compound & symmetry & method & net spin moment [μB per atom] \\
\hline
Sc$_{3}$ZrN$_{4}$ & Cmmm, orthorhombic & r2SCAN+rVV10 & 0.00 \\
CaLuGaO4 & Pnma & HSE06 & 0.00 \\